According to scalar-relativistic r2SCAN, an isolated Fe⁰–Ge⁰ atom pair (lowest-energy spin-unrestricted solution found) has a spin-squared expectation value ⟨S²⟩ at 1.2 Å of 2.05, a spin-squared expectation value ⟨S²⟩ at 1.3 Å of 2.05, a spin-squared expectation value ⟨S²⟩ at 1.4 Å of 2.06, a spin-squared expectation value ⟨S²⟩ at 1.5 Å of 2.10, a spin-squared expectation value ⟨S²⟩ at 1.6 Å of 2.18 and a spin-squared expectation value ⟨S²⟩ at 1.8 Å of 2.64.
At the scalar-relativistic r2SCAN level, an isolated pair of neutral Li and Cr atoms (lowest electronic state found, spin-unrestricted) shows a spin-squared expectation value ⟨S²⟩ at 0.7 Å of 0.75, a spin-squared expectation value ⟨S²⟩ at 0.8 Å of 0.76, a spin-squared expectation value ⟨S²⟩ at 0.9 Å of 0.76, a spin-squared expectation value ⟨S²⟩ at 1 Å of 0.77, a spin-squared expectation value ⟨S²⟩ at 1.1 Å of 0.95 and a spin-squared expectation value ⟨S²⟩ at 1.2 Å of 8.87.
At the scalar-relativistic r2SCAN level, an isolated Sc⁰–Sr⁰ atom pair (lowest-energy spin-unrestricted solution found) shows a spin-squared expectation value ⟨S²⟩ at 0.25 Å of 3.77, a spin-squared expectation value ⟨S²⟩ at 0.3 Å of 3.77, a spin-squared expectation value ⟨S²⟩ at 0.35 Å of 1.08, a spin-squared expectation value ⟨S²⟩ at 0.4 Å of 0.78, a spin-squared expectation value ⟨S²⟩ at 0.45 Å of 0.78 and a spin-squared expectation value ⟨S²⟩ at 0.5 Å of 0.77.
At the scalar-relativistic r2SCAN level, an isolated V⁰–In⁰ atom pair (lowest-energy spin-unrestricted solution found) shows a spin-squared expectation value ⟨S²⟩ at 2 Å of 12.01, a spin-squared expectation value ⟨S²⟩ at 2.2 Å of 12.01 and a spin-squared expectation value ⟨S²⟩ at 2.4 Å of 12.01.
At the scalar-relativistic r2SCAN level, an isolated pair of neutral Br and Ru atoms (lowest electronic state found, spin-unrestricted) shows a spin-squared expectation value ⟨S²⟩ at 2.2 Å of 3.76.
According to scalar-relativistic r2SCAN, an isolated As⁰–Sb⁰ atom pair (lowest-energy spin-unrestricted solution found) has a spin-squared expectation value ⟨S²⟩ at 1.3 Å of 0.00, a spin-squared expectation value ⟨S²⟩ at 1.4 Å of 0.00, a spin-squared expectation value ⟨S²⟩ at 1.5 Å of 0.00, a spin-squared expectation value ⟨S²⟩ at 1.6 Å of 0.00, a spin-squared expectation value ⟨S²⟩ at 1.8 Å of 0.00 and a spin-squared expectation value ⟨S²⟩ at 2 Å of 0.00.
According to scalar-relativistic r2SCAN, an isolated Ti⁰–Te⁰ atom pair (lowest-energy spin-unrestricted solution found) has a spin-squared expectation value ⟨S²⟩ at 2 Å of 2.04 and a spin-squared expectation value ⟨S²⟩ at 2.2 Å of 2.06.
At the scalar-relativistic r2SCAN level, an isolated pair of neutral Ga and Sr atoms (lowest electronic state found, spin-unrestricted) shows a spin-squared expectation value ⟨S²⟩ at 2 Å of 3.76, a spin-squared expectation value ⟨S²⟩ at 2.2 Å of 3.75, a spin-squared expectation value ⟨S²⟩ at 2.4 Å of 3.75 and a spin-squared expectation value ⟨S²⟩ at 2.6 Å of 3.75.
At the scalar-relativistic r2SCAN level, an isolated Sr⁰–In⁰ atom pair (lowest-energy spin-unrestricted solution found) shows a spin-squared expectation value ⟨S²⟩ at 1.3 Å of 0.76, a spin-squared expectation value ⟨S²⟩ at 1.4 Å of 0.76, a spin-squared expectation value ⟨S²⟩ at 1.5 Å of 0.76, a spin-squared expectation value ⟨S²⟩ at 1.6 Å of 3.76, a spin-squared expectation value ⟨S²⟩ at 1.8 Å of 3.76 and a spin-squared expectation value ⟨S²⟩ at 2 Å of 3.76.
At the scalar-relativistic r2SCAN level, an isolated Br⁰–Au⁰ atom pair (lowest-energy spin-unrestricted solution found) shows a spin-squared expectation value ⟨S²⟩ at 1.4 Å of 0.00, a spin-squared expectation value ⟨S²⟩ at 1.5 Å of 0.00, a spin-squared expectation value ⟨S²⟩ at 1.6 Å of 0.00, a spin-squared expectation value ⟨S²⟩ at 1.8 Å of 0.00, a spin-squared expectation value ⟨S²⟩ at 2 Å of 0.00 and a spin-squared expectation value ⟨S²⟩ at 2.2 Å of 0.00.
According to scalar-relativistic r2SCAN, an isolated Nb⁰–Au⁰ atom pair (lowest-energy spin-unrestricted solution found) has a spin-squared expectation value ⟨S²⟩ at 0.8 Å of 6.03, a spin-squared expectation value ⟨S²⟩ at 0.9 Å of 6.03, a spin-squared expectation value ⟨S²⟩ at 1 Å of 6.02, a spin-squared expectation value ⟨S²⟩ at 1.1 Å of 6.02, a spin-squared expectation value ⟨S²⟩ at 1.2 Å of 6.02 and a spin-squared expectation value ⟨S²⟩ at 1.3 Å of 6.01.
At the scalar-relativistic r2SCAN level, an isolated F⁰–Te⁰ atom pair (lowest-energy spin-unrestricted solution found) shows a spin-squared expectation value ⟨S²⟩ at 1.8 Å of 0.76.
According to scalar-relativistic r2SCAN, an isolated Ti⁰–Ge⁰ atom pair (lowest-energy spin-unrestricted solution found) has a spin-squared expectation value ⟨S²⟩ at 0.6 Å of 2.02, a spin-squared expectation value ⟨S²⟩ at 0.7 Å of 2.01, a spin-squared expectation value ⟨S²⟩ at 0.8 Å of 2.01, a spin-squared expectation value ⟨S²⟩ at 0.9 Å of 2.02, a spin-squared expectation value ⟨S²⟩ at 1 Å of 2.02 and a spin-squared expectation value ⟨S²⟩ at 1.1 Å of 2.02.
At the scalar-relativistic r2SCAN level, an isolated pair of neutral S and Pd atoms (lowest electronic state found, spin-unrestricted) shows a spin-squared expectation value ⟨S²⟩ at 0.6 Å of 0.00, a spin-squared expectation value ⟨S²⟩ at 0.7 Å of 0.00, a spin-squared expectation value ⟨S²⟩ at 0.8 Å of 0.00, a spin-squared expectation value ⟨S²⟩ at 0.9 Å of 2.01, a spin-squared expectation value ⟨S²⟩ at 1 Å of 2.01 and a spin-squared expectation value ⟨S²⟩ at 1.1 Å of 2.01.
According to scalar-relativistic r2SCAN, an isolated Fe⁰–Bi⁰ atom pair (lowest-energy spin-unrestricted solution found) has a spin-squared expectation value ⟨S²⟩ at 0.35 Å of 3.76, a spin-squared expectation value ⟨S²⟩ at 0.4 Å of 3.76, a spin-squared expectation value ⟨S²⟩ at 0.45 Å of 0.76, a spin-squared expectation value ⟨S²⟩ at 0.5 Å of 0.76, a spin-squared expectation value ⟨S²⟩ at 0.6 Å of 0.76 and a spin-squared expectation value ⟨S²⟩ at 0.7 Å of 3.76.
According to scalar-relativistic r2SCAN, an isolated Pd⁰–Pb⁰ atom pair (lowest-energy spin-unrestricted solution found) has a spin-squared expectation value ⟨S²⟩ at 1.5 Å of 2.01, a spin-squared expectation value ⟨S²⟩ at 1.6 Å of 2.01, a spin-squared expectation value ⟨S²⟩ at 1.8 Å of 0.00, a spin-squared expectation value ⟨S²⟩ at 2 Å of 0.00, a spin-squared expectation value ⟨S²⟩ at 2.2 Å of 0.00 and a spin-squared expectation value ⟨S²⟩ at 2.4 Å of 0.00.
At the scalar-relativistic r2SCAN level, an isolated Si⁰–Rh⁰ atom pair (lowest-energy spin-unrestricted solution found) shows a spin-squared expectation value ⟨S²⟩ at 1.8 Å of 0.76 and a spin-squared expectation value ⟨S²⟩ at 2 Å of 0.76.
According to scalar-relativistic r2SCAN, an isolated pair of neutral Ge and Ta atoms (lowest electronic state found, spin-unrestricted) has a spin-squared expectation value ⟨S²⟩ at 0.8 Å of 0.75, a spin-squared expectation value ⟨S²⟩ at 0.9 Å of 0.75, a spin-squared expectation value ⟨S²⟩ at 1 Å of 3.76, a spin-squared expectation value ⟨S²⟩ at 1.1 Å of 3.76, a spin-squared expectation value ⟨S²⟩ at 1.2 Å of 3.76 and a spin-squared expectation value ⟨S²⟩ at 1.3 Å of 3.76.
According to scalar-relativistic r2SCAN, an isolated Mg⁰–Cu⁰ atom pair (lowest-energy spin-unrestricted solution found) has a spin-squared expectation value ⟨S²⟩ at 1.6 Å of 0.77, a spin-squared expectation value ⟨S²⟩ at 1.8 Å of 0.77, a spin-squared expectation value ⟨S²⟩ at 2 Å of 0.77 and a spin-squared expectation value ⟨S²⟩ at 2.2 Å of 0.78.
At the scalar-relativistic r2SCAN level, an isolated pair of neutral Al and Zn atoms (lowest electronic state found, spin-unrestricted) shows a spin-squared expectation value ⟨S²⟩ at 1.1 Å of 3.75, a spin-squared expectation value ⟨S²⟩ at 1.2 Å of 3.75, a spin-squared expectation value ⟨S²⟩ at 1.3 Å of 3.76, a spin-squared expectation value ⟨S²⟩ at 1.4 Å of 3.76, a spin-squared expectation value ⟨S²⟩ at 1.5 Å of 3.76 and a spin-squared expectation value ⟨S²⟩ at 1.6 Å of 0.76.
According to scalar-relativistic r2SCAN, an isolated Na⁰–Te⁰ atom pair (lowest-energy spin-unrestricted solution found) has a spin-squared expectation value ⟨S²⟩ at 0.7 Å of 0.75, a spin-squared expectation value ⟨S²⟩ at 0.8 Å of 0.76, a spin-squared expectation value ⟨S²⟩ at 0.9 Å of 0.76, a spin-squared expectation value ⟨S²⟩ at 1 Å of 0.76, a spin-squared expectation value ⟨S²⟩ at 1.1 Å of 0.76 and a spin-squared expectation value ⟨S²⟩ at 1.2 Å of 0.76.
According to scalar-relativistic r2SCAN, an isolated pair of neutral Be and Ti atoms (lowest electronic state found, spin-unrestricted) has a spin-squared expectation value ⟨S²⟩ at 0.7 Å of 0.00, a spin-squared expectation value ⟨S²⟩ at 0.8 Å of 0.00, a spin-squared expectation value ⟨S²⟩ at 0.9 Å of 0.00, a spin-squared expectation value ⟨S²⟩ at 1 Å of 0.00, a spin-squared expectation value ⟨S²⟩ at 1.1 Å of 0.00 and a spin-squared expectation value ⟨S²⟩ at 1.2 Å of 0.00.
At the scalar-relativistic r2SCAN level, an isolated Te⁰–La⁰ atom pair (lowest-energy spin-unrestricted solution found) shows a spin-squared expectation value ⟨S²⟩ at 1.4 Å of 3.76, a spin-squared expectation value ⟨S²⟩ at 1.5 Å of 3.76, a spin-squared expectation value ⟨S²⟩ at 1.6 Å of 3.76, a spin-squared expectation value ⟨S²⟩ at 1.8 Å of 3.76, a spin-squared expectation value ⟨S²⟩ at 2 Å of 0.75 and a spin-squared expectation value ⟨S²⟩ at 2.2 Å of 0.75.
According to scalar-relativistic r2SCAN, an isolated Ga⁰–Bi⁰ atom pair (lowest-energy spin-unrestricted solution found) has a spin-squared expectation value ⟨S²⟩ at 1.4 Å of 0.00, a spin-squared expectation value ⟨S²⟩ at 1.5 Å of 0.00, a spin-squared expectation value ⟨S²⟩ at 1.6 Å of 0.00, a spin-squared expectation value ⟨S²⟩ at 1.8 Å of 0.00, a spin-squared expectation value ⟨S²⟩ at 2 Å of 0.00 and a spin-squared expectation value ⟨S²⟩ at 2.2 Å of 2.01.
At the scalar-relativistic r2SCAN level, an isolated pair of neutral Be and As atoms (lowest electronic state found, spin-unrestricted) shows a spin-squared expectation value ⟨S²⟩ at 0.1 Å of 0.75, a spin-squared expectation value ⟨S²⟩ at 0.125 Å of 0.75, a spin-squared expectation value ⟨S²⟩ at 0.15 Å of 0.75, a spin-squared expectation value ⟨S²⟩ at 0.2 Å of 0.75, a spin-squared expectation value ⟨S²⟩ at 0.25 Å of 0.75 and a spin-squared expectation value ⟨S²⟩ at 0.3 Å of 0.75.
According to scalar-relativistic r2SCAN, an isolated Ru⁰–Ir⁰ atom pair (lowest-energy spin-unrestricted solution found) has a spin-squared expectation value ⟨S²⟩ at 0.9 Å of 3.80, a spin-squared expectation value ⟨S²⟩ at 1 Å of 3.80, a spin-squared expectation value ⟨S²⟩ at 1.1 Å of 0.75, a spin-squared expectation value ⟨S²⟩ at 1.2 Å of 0.75, a spin-squared expectation value ⟨S²⟩ at 1.3 Å of 0.75 and a spin-squared expectation value ⟨S²⟩ at 1.4 Å of 0.75.
At the scalar-relativistic r2SCAN level, an isolated pair of neutral He and Xe atoms (lowest electronic state found, spin-unrestricted) shows a spin-squared expectation value ⟨S²⟩ at 1.4 Å of 0.00, a spin-squared expectation value ⟨S²⟩ at 1.5 Å of 0.00, a spin-squared expectation value ⟨S²⟩ at 1.6 Å of 0.00, a spin-squared expectation value ⟨S²⟩ at 1.8 Å of 0.00, a spin-squared expectation value ⟨S²⟩ at 2 Å of 0.00 and a spin-squared expectation value ⟨S²⟩ at 2.2 Å of 0.00.
At the scalar-relativistic r2SCAN level, an isolated Y⁰–Sb⁰ atom pair (lowest-energy spin-unrestricted solution found) shows a spin-squared expectation value ⟨S²⟩ at 0.3 Å of 2.01, a spin-squared expectation value ⟨S²⟩ at 0.35 Å of 6.01, a spin-squared expectation value ⟨S²⟩ at 0.4 Å of 6.01, a spin-squared expectation value ⟨S²⟩ at 0.45 Å of 1.08, a spin-squared expectation value ⟨S²⟩ at 0.5 Å of 12.02 and a spin-squared expectation value ⟨S²⟩ at 0.6 Å of 2.01.
At the scalar-relativistic r2SCAN level, an isolated C⁰–Cu⁰ atom pair (lowest-energy spin-unrestricted solution found) shows a spin-squared expectation value ⟨S²⟩ at 0.125 Å of 0.76, a spin-squared expectation value ⟨S²⟩ at 0.15 Å of 0.76, a spin-squared expectation value ⟨S²⟩ at 0.2 Å of 0.77, a spin-squared expectation value ⟨S²⟩ at 0.25 Å of 0.76, a spin-squared expectation value ⟨S²⟩ at 0.3 Å of 0.76 and a spin-squared expectation value ⟨S²⟩ at 0.35 Å of 0.76.
According to scalar-relativistic r2SCAN, an isolated N⁰–Ca⁰ atom pair (lowest-energy spin-unrestricted solution found) (remark: the basis may hold a barely bound electron too tightly) has a spin-squared expectation value ⟨S²⟩ at 0.5 Å of 0.75.
According to scalar-relativistic r2SCAN, an isolated Ba⁰–Bi⁰ atom pair (lowest-energy spin-unrestricted solution found) has a spin-squared expectation value ⟨S²⟩ at 1.5 Å of 0.75, a spin-squared expectation value ⟨S²⟩ at 1.6 Å of 0.75, a spin-squared expectation value ⟨S²⟩ at 1.8 Å of 0.75, a spin-squared expectation value ⟨S²⟩ at 2 Å of 0.75, a spin-squared expectation value ⟨S²⟩ at 2.2 Å of 0.76 and a spin-squared expectation value ⟨S²⟩ at 2.4 Å of 0.76.
At the scalar-relativistic r2SCAN level, an isolated Al⁰–Kr⁰ atom pair (lowest-energy spin-unrestricted solution found) shows a spin-squared expectation value ⟨S²⟩ at 3 Å of 0.76 and a spin-squared expectation value ⟨S²⟩ at 3.25 Å of 0.76.